Within DFT-r2SCAN, NiCo5 [P-62m, no. 189] is found to have a K0 of 229 GPa.
Os2FeAl [P-3m1] was studied in DFT-r2SCAN, where its K0 equals 259 GPa.
Within DFT-r2SCAN, ordered CuGa0.5Al0.5S2 [I-4, no. 82] is found to have a K0 of 87 GPa.
Within DFT-r2SCAN, CoCrErSi2 [P4/nmm, no. 129] is found to have a K0 of 131 GPa.
Within DFT-r2SCAN, Hf7SrO15 [P-1, no. 2] is found to have a K0 of 166 GPa.
Nd4Al2O9 [P21/c] was studied in DFT-r2SCAN, where its K0 equals 128 GPa.
Within DFT-r2SCAN, HoRh3B2 [P6/mmm] is found to have a K0 of 229 GPa.
Within DFT-r2SCAN, ordered In0.8Al0.2P [I-4, no. 82] is found to have a K0 of 73 GPa.